{"formula": "ordered Sn0.25Ge0.375Si0.375", "sg": "Pm", "case": "neutral silicon interstitial, 32-atom supercell, elemental reference states", "xc": "LDA", "remark": "doubtful: it includes the strain energy of another functional's geometry", "ΔE_f [eV]": 2.08}
{"formula": "Mg2Zn", "sg": "C2/c", "case": "(001) surface, 10.0 Å film", "xc": "MACE-MPA-0 (machine-learned potential)", "γ_surf [J m-2]": 0.55}
{"formula": "SnZnBr6", "sg": "R3", "xc": "PBE+D3", "bulk modulus [GPa]": 18}
{"formula": "NaSbSeTe", "sg": "R3m", "case": "(11-20) surface, 8.4 Å film", "xc": "SCAN", "electron affinity [eV]": 3.48}
{"formula": "Cd3SeTe2", "sg": "Imm2", "case": "(0 1 0) facet, t_film = 6.7 Å", "xc": "PBEsol", "IP [eV]": 5.40}
{"formula": "CoVSi", "sg": "F-43m", "case": "(1 1 0) facet, t_film = 7.7 Å", "xc": "LDA", "workfunction [eV]": 4.68}
{"formula": "PdZrWS6", "sg": "Cm", "case": "sheet, 2 layers", "xc": "WC", "remark": "doubtful", "workfunction [eV]": 6.02}
{"formula": "Ta2AgAl5", "sg": "P4/mmm", "case": "Cu substituting for Ag, 1 in 4", "xc": "revPBE", "D(E) averaged from about 0.4 eV below to about 0.4 eV above E_F [states/eV per atom]": 0.513}
{"formula": "GeSi4C", "sg": "P3m1", "xc": "PBEsol", "D(E) averaged from about 0.2 eV below to about 0.2 eV above E_F [states/eV per atom]": 0.134}
{"formula": "PbCa3F8", "sg": "P4/mmm", "case": "gold incorporated on the lead sublattice, site fraction 1/4", "xc": "r2SCAN", "substitutional energy [eV]": 5.78}
{"formula": "LiAlS2", "sg": "R3m", "case": "(11-20) surface, 3.8 Å film", "xc": "PET-OMAD-S (machine-learned potential)", "γ_surf [J m-2]": 0.15}
{"formula": "ordered MoS0.5Se1.5", "sg": "P3m1", "case": "neutral sulfur interstitial, 24-atom supercell, elemental reference states", "xc": "PBE+D3(BJ)", "ΔE_f [eV]": 2.58}
{"formula": "YCl", "case": "sheet", "xc": "PBEsol", "workfunction [eV]": 4.73}
{"formula": "Cu3Al", "sg": "Pmmn", "case": "(100) surface, 4.2 Å film", "xc": "EAM (force field)", "γ_surf [J m-2]": 1.21}
{"formula": "Li2ScInO4", "sg": "I-4m2", "xc": "SevenNet-0 (machine-learned potential)", "stiffness matrix element C44 [GPa]": 64.55, "VRH Poisson's ratio": 0.266, "longitudinal sound velocity v_l (polycrystalline) [km s⁻¹]": 6.061, "polycrystalline transverse sound velocity [km s⁻¹]": 3.421, "Θ_D (elastic) [K]": 511.4}
{"formula": "CuAgS", "sg": "Cmcm", "case": "cadmium incorporated on the copper sublattice, site fraction 1/8", "xc": "PET-OMat-S+D3(BJ) (machine-learned potential)", "remark": "doubtful: it relaxed to a cell whose proportions differ from the given one's by over 8%", "substitutional energy [eV]": 0.42}
{"formula": "CaCN2", "sg": "R-3m", "case": "gallium incorporated on the carbon sublattice, site fraction 1/8", "xc": "r2SCAN", "lattice constant a [Å]": 3.691, "lattice parameter c [Å]": 15.24, "average distance from the dopant site to its 2 nearest neighbors [Å]": 1.715, "per-atom volume change ΔV/V_0 [%]": 2.890}
{"formula": "TiHfGe2Si2", "sg": "C2", "xc": "PET-OMat-S (machine-learned potential)", "remark": "without LO-TO splitting", "highest-frequency Γ mode without LO–TO splitting [cm-1]": 345}
{"formula": "Y3LaN4", "sg": "Cmmm", "xc": "PBEsol", "lattice constant a [Å]": 7.029, "b-axis lattice constant [Å]": 9.922, "lattice parameter c [Å]": 3.503}
{"formula": "Sn2HgAg5", "sg": "Pm", "case": "lead incorporated on the silver sublattice (site 5 of 5), 10% Pb substitution", "xc": "r2SCAN", "D(E) averaged from about 0.4 eV below to about 0.4 eV above E_F [states/eV per atom]": 0.322}
{"formula": "Al2Mg", "sg": "Cmcm", "case": "(1 0 0) facet, t_film = 8.3 Å", "xc": "LDA", "workfunction [eV]": 3.85}
{"formula": "SnGe4Si", "sg": "C2", "case": "neutral lithium in an interstitial position, 24-atom supercell, elemental reference states", "xc": "PBEsol", "ΔE_f [eV]": 0.08}
{"formula": "Mo2Ta", "sg": "Fmmm", "case": "(1 0 0) facet, t_film = 4.8 Å", "xc": "r2SCAN+SOC", "remark": "doubtful: it includes the strain energy of another functional's geometry", "γ_surf [J m-2]": 3.54}
{"formula": "SbVSe4", "sg": "P-6m2", "case": "titanium incorporated on the vanadium sublattice, site fraction 1/4", "xc": "PBE+D3(BJ)", "lattice constant a [Å]": 3.496, "lattice parameter c [Å]": 12.70, "average distance from the dopant site to its 6 nearest neighbors [Å]": 2.578, "per-atom volume change ΔV/V_0 [%]": 0.747}